First-principles data

[rev-vdW-DF2//r2SCAN+rVV10] methylated amorphous SiO2 (a model of SiOCH), with 2.8 Si-CH3 and 1.4 OH per nm², reaction C5HF6O2* + H* → Hhfac at a full inhibitor layer of hexafluoroacetylacetone (enol) (bound by Hhfac + OH* → C5HO2F6* + H2O; 0.7 per nm²), 1.45 nm² cell (remark: r2SCAN+rVV10 missed its lab check on layers' densities and losses; from a constrained structure, not a true saddle; one patch of a glass that a learned potential made; the products lie above the transition state; the saddle may be that of another motion; the slab may have a lower form): energy barrier to reaction = 3.53 eV